DFT results

TaNb3C4 [C2/m], at 4.5 GPa | revTPSS | mean density of states in a window of roughly ±0.2 eV centred on E_F 0.353 states/eV per atom
HfZrNbN₃ [I4mm], -2% (110) biaxial strain | r2SCAN (remark: doubtful: the average over energy may be far from the value at the Fermi level itself, and can even change the other way) | mean density of states in a window of roughly ±0.2 eV centred on E_F 0.315 states/eV per atom
CrNiTe₂ [P3̄m1] | PBEsol | mean density of states in a window of roughly ±0.2 eV centred on E_F 0.644 states/eV per atom | average Fermi velocity 3.904 10⁵ m/s | spin polarisation of the electronic states near the Fermi level 36.03 % | maximum local spin moment 2.625 μB
LaPt₂GeSi [Pmm2], +1.5% (100) biaxial strain | PBE | mean density of states in a window of roughly ±0.2 eV centred on E_F 0.548 states/eV per atom | E_strained − E_unstrained 5.910 meV per atom | mean biaxial stress (tension positive) 2.993 GPa
MnP-type nickel monogermanide | PBE | mean density of states in a window of roughly ±0.2 eV centred on E_F 0.303 states/eV per atom
MnVP₂ [Pmn2₁] | LDA | mean density of states in a window of roughly ±0.2 eV centred on E_F 0.752 states/eV per atom
AuLiZn₂ [Fm3̄m] | PBEsol | mean density of states in a window of roughly ±0.2 eV centred on E_F 0.259 states/eV per atom | average Fermi velocity 12.45 10⁵ m/s
ordered Sn₀.₂₅Si₀.₇₅ [Pmma], +4.5% strain applied along the [010] axis | PBE (remark: doubtful: the k-mesh, or the interpolation on it, may be too coarse) | mean density of states in a window of roughly ±0.2 eV centred on E_F 0.162 states/eV per atom
rock-salt HfC [Fm-3m], +1% biaxial strain in the (001) plane | PW91 | mean density of states in a window of roughly ±0.2 eV centred on E_F 0.141 states/eV per atom | E_strained − E_unstrained 4.306 meV per atom | mean biaxial stress (tension positive) 5.350 GPa
Fe₂Co₄GePb [P4/mmm] | PW91 | mean density of states in a window of roughly ±0.2 eV centred on E_F 0.737 states/eV per atom | spin polarisation of the electronic states near the Fermi level -35.59 % | maximum local spin moment 2.669 μB
Mo₂RuCoSi₂ [Pmmm], +2.4% (001) biaxial strain | BLYP | mean density of states in a window of roughly ±0.2 eV centred on E_F 0.706 states/eV per atom
Cu6AlGa [Pmm2], on the lattice of Cu6AlSn | PBEsol+D3 | mean density of states in a window of roughly ±0.2 eV centred on E_F 0.337 states/eV per atom